{"formula": "Ge3Ir2Se3", "sg": "#148", "xc": "r²SCAN+rVV10, averaged at 300 K", "average hole effective mass [mₑ]": 0.09}
{"formula": "Hg2BO3", "sg": "#2", "xc": "r²SCAN+D4, averaged at 300 K", "average hole effective mass [mₑ]": 1.52}
{"formula": "CdCl2-type cadmium bromide", "xc": "r²SCAN+rVV10, averaged at 300 K", "average hole effective mass [mₑ]": 1.357}
{"formula": "In2Te3S2", "sg": "#36", "xc": "r²SCAN+rVV10, averaged at 300 K", "average hole effective mass [mₑ]": 0.44}
{"formula": "Sr4SnS5", "sg": "Imm2", "xc": "a calculation of effective masses (r²SCAN on HSE06's structure, without spin-orbit coupling)", "average hole effective mass [mₑ]": 0.36, "m*_DOS,e [mₑ]": 0.81, "minimum directional electron effective mass [mₑ]": 0.16, "vertical energy gap from the conduction band edge to the next band up [eV]": 1.53, "DOS effective mass m_d* for holes [mₑ]": 0.79, "hole effective mass in the lightest direction [mₑ]": 0.19}
{"formula": "PbGa2O4", "sg": "Ama2", "xc": "a calculation of effective masses (r²SCAN on HSE06's structure, without spin-orbit coupling)", "average hole effective mass [mₑ]": 2.78, "m*_DOS,e [mₑ]": 2.59, "minimum directional electron effective mass [mₑ]": 0.76, "electron effective mass in the heaviest direction [mₑ]": 3.64, "vertical energy gap from the conduction band edge to the next band up [eV]": 1.37, "DOS effective mass m_d* for holes [mₑ]": 7.16}
{"formula": "Ca3In2P4", "sg": "#58", "xc": "r²SCAN+rVV10, averaged at 300 K", "average hole effective mass [mₑ]": 0.37}
{"formula": "Cs2IrTlH6", "sg": "#225", "xc": "a calculation of effective masses (r²SCAN on HSE06's structure, without spin-orbit coupling)", "average hole effective mass [mₑ]": 16.11, "m*_DOS,e [mₑ]": 7.75, "minimum directional electron effective mass [mₑ]": 0.54, "electron effective mass in the heaviest direction [mₑ]": 0.54, "vertical energy gap from the conduction band edge to the next band up [eV]": 0.00, "DOS effective mass m_d* for holes [mₑ]": 23.39}